DFT results

When As on O's site in monoclinic HfO2 (space group P21/c) (on the O site with 3 Hf neighbours at a mean 2.08 Å, net spin 1 μB at charge 0 and 0 μB at charge -1) is calculated with r2SCAN (remark: one charge is never the lowest (negative U); the host also self-traps holes; from an extrapolated curve; such barriers missed their lab check, and real ones can be far lower), the Eb,p (classical, CC diagram, q = -1 before capture) is 1.17 eV. When a H–B defect pair (Hᵢ–B(Si)) in β-silicon nitride (space group P6₃/m, #176) (net spin 0 μB at charge 0 and 1 μB at charge -1, in a metastable form at charge 0) is calculated with DD-r2SCAN (remark: a lower electronic state was found; one charge is never the lowest (negative U); the carrier changes its orbital on the way; one vibration describes it poorly; such barriers missed their lab check, and real ones can be far lower), the Eb,p (classical, CC diagram, q = -1 before capture) is 0.04 eV.